DFT results

[r2SCAN+rVV10] bulk Al0.75Sc0.25N in the B4 (wurtzite) phase, ordered alloy with zigzag chains of the rarer cation, stress-free (remark: not checked against measurements): spontaneous polarization normal to (0001) (counted from the layered hexagonal structure) = 117.3 μC/cm²